First-principles data

Compound	Space group	Theory	ΔHf [eV atom⁻¹]
K4GeSe4	Pnma	r2SCAN+rVV10	-1.18
Ag2Au3Zn3	P4mm	GGA-PBEsol	-0.16
ZrPbO4	I4_1/a	HSEsol	-2.21
TaMgLaCaO6	Pc	r2SCAN meta-GGA	-3.40
Zn2HgMg2S5	I-4m2	r2SCAN meta-GGA	-1.08
VSiO4	I4_1/amd	r2SCAN meta-GGA	-2.58
Sn4Mn6LuGe2	P6/mmm	r2SCAN meta-GGA	-0.22
LaI2Br	Cmcm	HSE06+D3	-1.92
distrontium stannate	Cmce	r2SCAN+rVV10	-2.72
Li2S2	P42/mnm	r2SCAN meta-GGA	-1.08
In5P3Te3	Pmm2	r2SCANh	-0.42
Sr5Ge3	I4/mcm	r2SCAN meta-GGA	-0.66
Al2Ca4Si2O11	C2	r2SCAN meta-GGA	-3.29
Ca2ScNbO6	P21/c	r2SCANh	-3.44
GaCu3Se4	I-42m	r2SCAN meta-GGA	-0.40
SnZnCuAgTe4	I-4	r2SCAN meta-GGA	-0.27
GaTiSi	Cmcm	r2SCAN meta-GGA	-0.51
FeIr	Pm-3m	r2SCAN meta-GGA	-0.20
ZnMg3O4	Pm-3m	r2SCAN meta-GGA	-2.62
NiAs-type scandium monotelluride	P6_3/mmc	r2SCAN+rVV10	-1.36
Ti2MnNiLi2O8	C2/m	r2SCAN+U	-2.51
La2O	R-3m	r2SCAN+rVV10	-1.93
CaY4Si3O13	P63	r2SCAN meta-GGA	-3.58
AuNa2As	Cmcm	r2SCAN meta-GGA	-0.59
Al3CaLiN4	I4_1/a	HSE06 hybrid DFT	-1.26
Ba3TeO4Br2	Amm2	r2SCAN meta-GGA	-2.44
Sc4C2As	Cmcm	GGA-PBEsol	-0.83
La5SbTe4	I4/mmm	r2SCAN+rVV10	-1.79
V6SnO12	R-3	r2SCAN meta-GGA	-2.48
Ga5N3S3	Pmm2	r2SCAN+rVV10	-0.63
Pd5In2	Ibam	r2SCAN meta-GGA	-0.48
Cd7MgO8	P3m1	r2SCANh	-1.38